Simulation summary

Crystal; Case; Functional; Remark; Result
adsorbed AlH(CH3)Cl on Al/Ni-terminated NiAl(110); -; RPBE//rev-vdW-DF2; the same calculation in rev-vdW-DF2 missed its lab check; "adsorption energy (negative if bound) -1.19 eV; formation energy (against Al(s), CH4(g), HCl(g) and H2(g)) -1.18 eV"
Cl/β-Si3N4(10-10) (bare surface); coverage of 0.76 nm⁻²; HSE06-D3//r²SCAN+rVV10; not checked against measurements; "adsorption energy (negative if bound) -4.40 eV; adsorption energy (against half a free Cl2 molecule) -3.09 eV"
adsorbed SiH4 on the hydroxylated (-111) surface of monoclinic ZrO2, with 4.5 bridging OH groups per nm²; molecularly adsorbed at 0.75 per nm²; RPBE-D3//r²SCAN+rVV10; "not checked against measurements; a bond of the surface opens"; adsorption energy (negative if bound) -0.41 eV
cyclo[CH2CH2CH2CH2CHCH]* on Ir(111); -; optB88-vdW//rev-vdW-DF2; the same calculation in rev-vdW-DF2 missed its lab check; "adsorption energy (negative if bound) -1.28 eV; formation energy (against CH4(g) and H2(g)) 3.93 eV"
NbCl5 adsorbed on bare Ru(0001); coverage 0.99 per nm², intact; rev-vdW-DF2; the same calculation in r2SCAN+rVV10 missed its lab check; adsorption energy (negative if bound) -4.09 eV
SiH2Cl2 adsorbate on (2×1)-reconstructed diamond(100) terminated by one H per surface dimer atom; molecularly adsorbed at 0.99 per nm²; ωB97M-V//r²SCAN+rVV10; not checked against measurements; adsorption energy (negative if bound) -0.37 eV
trisilylamine adsorbed on fluorinated wurtzite ZnO(10-10), with 11.9 F per nm²; molecularly adsorbed at 0.75 per nm²; RPBE-D3//r²SCAN+rVV10; "not checked against measurements; the surface is metastable, as it has a lower form; a bond of the surface opens"; adsorption energy (negative if bound) -0.88 eV
CO2 on Rh(111); -; rev-vdW-DF2; this method missed its lab check; "adsorption energy (negative if bound) -0.17 eV; formation energy (against H2O(g), CH4(g) and H2(g)) 1.81 eV"
EtSH adsorbed on α-cristobalite SiO2(101) with 4.9 Si-CH3 per nm²; molecularly adsorbed at 0.61 per nm²; HSE06-D3//r²SCAN+rVV10; not checked against measurements; adsorption energy (negative if bound) -0.39 eV
N2O on 1 ML H-capped Si(111) (one H atop each top Si); molecularly adsorbed at 0.87 per nm²; ωB97M-V//r²SCAN+rVV10; "not checked against measurements; at best metastable, as a reacted form is lower in r2SCAN+rVV10"; adsorption energy (negative if bound) -0.16 eV
SiH4 on an aminated monoclinic HfO2(001) slab with 3.8 bridging NH2 and 3.8 bridging OH per nm²; molecularly adsorbed at 0.95 per nm²; RPA+rSE@PBEsol//r²SCAN+rVV10; "not checked against measurements; the surface is metastable, as it has a lower form"; adsorption energy (negative if bound) -0.33 eV
Si3H8 adsorbed on Si-terminated CoSi2(111) with 16.1 × 10¹⁴ atoms/cm² of predeposited Si; lateral cell area: 1.12 nm²; optB88-vdW//rev-vdW-DF2; the same calculation in rev-vdW-DF2 missed its lab check on clean surfaces; "adsorption energy (negative if bound) -0.59 eV; change in adsorption energy from the clean surface (positive if weaker) 0.04 eV"
H2 adsorbate on molybdenum (110) with ethylbenzene preadsorbed at an areal density of 2.3 nm⁻²; 1.75 nm² cell, PhEt: ethylbenzene; rev-vdW-DF2; "this method missed its lab check on clean surfaces; it may split as it lands"; adsorption energy (negative if bound) -0.42 eV
cyclo[CH2CH2CH2CHCH] adsorbed on Si-terminated C54-TiSi2(111); -; rev-vdW-DF2; this method missed its lab check; "adsorption energy (negative if bound) -0.78 eV; formation energy (against CH4(g) and H2(g)) 4.03 eV"
SF4 adsorbed on bare Ge(100), with buckled dimers (p(2×2)); coverage 0.78 per nm², intact; rev-vdW-DF2//r²SCAN+rVV10; "the same calculation in r2SCAN+rVV10 missed its lab check; at best metastable, as a reacted form is lower in r2SCAN+rVV10"; adsorption energy (negative if bound) -0.48 eV
MoF6 adsorbed on OH-terminated 4H-SiC(0001), with one OH on each top Si atom; molecularly adsorbed at 1.02 per nm²; RPBE-D3//r²SCAN+rVV10; "not checked against measurements; the gap nearly closes, so it's sensitive to the cell and method; an idealized termination"; adsorption energy (negative if bound) -0.30 eV
H2S adsorbed on the clean MgO(100) surface; molecularly adsorbed at 0.71 per nm²; RPBE-D3//r²SCAN+rVV10; "not checked against measurements; at best metastable, as a reacted form is lower in r2SCAN+rVV10"; adsorption energy (negative if bound) -0.41 eV
pyridine adsorbed on bare Ni(111); coverage 1.20 per nm², intact; rev-vdW-DF2; the same calculation in r2SCAN+rVV10 missed its lab check; adsorption energy (negative if bound) -1.81 eV
Cl adatom on clean RuAl(110); coverage of 1.00 nm⁻²; RPBE; the same calculation in r2SCAN+rVV10 missed its lab check; "adsorption energy (negative if bound) -3.17 eV; adsorption energy (against half a free Cl2 molecule) -1.87 eV"
Al(C2H5)2I on the γ-TiAl(110) surface terminated by Al; -; RPBE//rev-vdW-DF2; "the same calculation in rev-vdW-DF2 missed its lab check; some starts fell apart, so it may be short-lived"; "adsorption energy (negative if bound) -0.35 eV; formation energy (against Al(s), CH4(g), HI(g) and H2(g)) 1.88 eV"
MeCHO adsorbed on TiN(111), with a full layer of O in the places of the next N; molecularly adsorbed at 1.08 per nm²; vdW-DF2; "not checked against measurements; an idealized termination; a bond of the surface opens"; adsorption energy (negative if bound) -1.20 eV
PhSH adsorbed on bare β-Mo2N(001); molecularly adsorbed at 0.69 per nm²; rev-vdW-DF2; "the same calculation in r2SCAN+rVV10 missed its lab check; the surface is metastable, as it has a lower form; at best metastable, as a reacted form is lower in r2SCAN+rVV10"; adsorption energy (negative if bound) -2.88 eV
H2S/Si0.5Ge0.5(100) with OH bonded to the dimer Si and H bonded to the dimer Ge, alternating from side to side along the row; molecularly adsorbed at 0.82 per nm²; rev-vdW-DF2//r²SCAN+rVV10; "not checked against measurements; one random arrangement of the alloy"; adsorption energy (negative if bound) -0.43 eV
HfCl4/a-Al2O3, clean amorphous surface; molecularly adsorbed at 0.90 per nm²; HSE06-D3//r²SCAN+rVV10; "not checked against measurements; one small patch, and a learned potential made the glass; at best metastable, as a reacted form is lower in r2SCAN+rVV10"; adsorption energy (negative if bound) -3.25 eV
Si2H6 adsorbed on Si-terminated Mo3Si(110); -; r²SCAN+rVV10//rev-vdW-DF2; "the same calculation in rev-vdW-DF2 missed its lab check; an adsorbate has partly split"; "adsorption energy (negative if bound) -1.86 eV; formation energy (against SiH4(g) and H2(g)) -1.74 eV"
CH3Cl on Co(0001); -; r²SCAN+rVV10//rev-vdW-DF2; the same calculation in rev-vdW-DF2 missed its lab check; "adsorption energy (negative if bound) -0.56 eV; formation energy (against CH4(g), HCl(g) and H2(g)) 0.38 eV"
SiCl2I2 adsorbate on TaSi2(10-12), Si-terminated; -; r²SCAN+rVV10//rev-vdW-DF2; the same calculation in rev-vdW-DF2 missed its lab check; "adsorption energy (negative if bound) -0.57 eV; formation energy (against HCl(g), SiH4(g), HI(g) and H2(g)) -3.56 eV"
adsorbed AlH2I on Al/Ir-terminated IrAl(110); -; r²SCAN+rVV10//rev-vdW-DF2; "the same calculation in rev-vdW-DF2 missed its lab check; a bond is so stretched that an adsorbate may be little more than its pieces"; "adsorption energy (negative if bound) -4.28 eV; formation energy (against Al(s), HI(g) and H2(g)) -4.27 eV"
aniline adsorbed on bare β-Ga2O3(010); molecularly adsorbed at 0.73 per nm²; ωB97M-V//r²SCAN+rVV10; the surface is metastable, as it has a lower form; adsorption energy (negative if bound) -2.34 eV
atomic chlorine on the silicon-terminated (112) face of tetragonal MoSi2 precovered with fluorine at 9.7 atoms/nm²; lateral cell area: 1.24 nm²; rev-vdW-DF2; "this method missed its lab check on clean surfaces; the surface itself rearranges; the layer rearranges into a higher form than its reference, and a lower one may exist; may include a further rebuilding of the surface"; "adsorption energy (negative if bound) -2.91 eV; change in adsorption energy from the clean surface (positive if weaker) 0.87 eV"
SiCl4 adsorbed on a free monolayer of MoSe2; coverage 0.66 per nm², intact; HSE06-D3//r²SCAN+rVV10; not checked against measurements; adsorption energy (negative if bound) -0.64 eV
O3 on bare hex-La2O3(0001); molecularly adsorbed at 0.83 per nm²; ωB97M-V//r²SCAN+rVV10; -; adsorption energy (negative if bound) -0.95 eV